Simulation summary

## TaNaN2 (11-20) in No. 166, film 9.3 angstroms in thickness
r2SCAN results
surface energy: 1.57 J/m2

## In2Ga3As5 in C2
PET-MAD-S 1.6 (machine-learned potential) results
bulk modulus: 59 GPa

## GdSb (gadolinium antimonide), (001) film, approximately 9 Å thick
LDA results
calculated band gap: 0.00 eV

## Ag3Ca3P2As in No. 189
PBEsol results
lattice constant a: 6.981 Å
lattice constant c: 4.191 Å
density: 5.451 g/cm³
mean distance to the nearest neighbour: 2.740 Å
shortest distance between two atoms: 2.632 Å